Computed values

rhombohedral KInCr2O8 (#148) | r2SCAN + spin-orbit coupling | valence spin splitting 0.00 meV | valence spin splitting coefficient α 0.00 eV Å | conduction spin splitting 0.00 meV | conduction spin splitting coefficient α 0.00 eV Å
orthorhombic strontium selenite (#62) | r2SCAN + spin-orbit coupling | valence spin splitting 0.00 meV | valence spin splitting coefficient α 0.00 eV Å | conduction spin splitting 0.00 meV | conduction spin splitting coefficient α 0.00 eV Å